Calculations on AgSbTe (space group C2/m, #12) with SG4 yield a mean atomic volume of 26.2 Å³ per atom.